DFT results

| Crystal | Symmetry | Case | Theory | Remark | Result |
|---|---|---|---|---|---|
| WSb2O6 | Fmm2, No. 42 | - | a switching path (energies and Berry phases in r2SCAN) | - | ideal switching field 18.0 MV/cm |
| ScTi4Ni4CuSi5 | R3m | temperature: 300 | Boltzmann equation in PET-MAD, on a structure that the potential relaxed and DFT didn't | - | off-diagonal share of the lattice thermal conductivity at room temperature in an MLIP-based BTE calculation 1.62 %; proportion of heat-carrying phonon scattering due to 4-phonon interactions at room temperature (Peierls-Boltzmann equation, machine-learning force field) 3.2 %; Λ_50 at room temperature (phonon BTE, MLIP) 64.1 nm; lattice contribution to the a-axis thermal conductivity at room temperature (MLFF + BTE) 20.42 W/(m K); lattice contribution to the thermal conductivity along b at room temperature (Boltzmann transport, ML interatomic potential) 20.42 W/(m K); c-axis lattice thermal conductivity at room temperature from the Boltzmann transport equation with a machine-learned potential 12.29 W/(m K) |
| Gd4Ti3O12 | P-1 | - | r2SCAN | the magnetic order is undecided | largest atom-resolved magnetic moment 6.87 Bohr magnetons; net magnetization 0.00 T; E(lowest non-FM order) − E(FM) -1 meV per magnetic atom |
| HgAg2GeTe3S | Cm, No. 8 | - | HSE06 | - | calculated band-gap energy 0.8 eV |
| CuCsPSe3 | P21/c, No. 14 | temperature: 300, doping: 20 | a constant relaxation time in r2SCAN with spin-orbit coupling | - | CRTA Seebeck coefficient α at an n-type carrier density of 10²⁰ cm⁻³ and 300 K -146 μV/K; CRTA Seebeck coefficient α at a p-type carrier density of 10²⁰ cm⁻³ and 300 K 201 μV/K |
| ReWSi2 | P-6m2, No. 187 | (20-23) slab | r2SCAN | - | specific surface energy 2.5 J m⁻² |
| HfLaN2 | R-3m, No. 166 | - | r2SCAN | - | mass per unit volume 10.02 g/cm³; formation energy ΔE_cp relative to the most competing phases -10 meV per atom; cohesive energy 6.74 eV per atom; electronic density of states at the Fermi level N(E_F) 0.27 per eV per atom |
| Ni4B3 | Pnma, No. 62 | - | Meep, on r2SCAN | - | wire-grid polarisation extinction ratio for 365 nm light 23.5 dB; wire-grid polarizer transmittance at 365 nm 65 % |
| Cr7LaO12 | Im-3, No. 204 | - | r2SCAN | - | G-modulus 54 GPa; Young's modulus (Y) 151 GPa |
| Ag2Au2Sn | R-3m | - | r2SCAN+rVV10 | - | mass per unit volume 12.97 g/cm³; cohesive energy 3.42 eV per atom; electronic density of states at the Fermi level N(E_F) 0.295 per eV per atom |
| hafnium germanate | I41/amd, No. 141 | (100) slab | r2SCAN | - | VBM depth below vacuum 7.5 eV |
| ordered Mg0.75Hg0.25Te | P-43m, No. 215 | - | HSEsol | - | cell volume per atom 33 A^3/atom |